With r2SCAN+SOC, we obtain for the (100) facet of TlAuI₆ (thallium gold iodide) (space group C2/m) (7.2 Å slab) (remark: doubtful: it includes the strain energy of another functional's geometry) a surface energy of 0.17 J/m².